- La on Si's site near the interface of SiO2 on the polar faces of 4H-SiC, 0.9 Å into the 4H-SiC from interface 2, the C face, (000-1), of 4H-SiC against SiO2, at a site bonded to 4 C: HISS (remark: one site in one model; includes a wider rearrangement of the stack; not converged with the cell's size; its depth differs with its charge) E_t − E_v (-1/-3), 4H-SiC 2.74 eV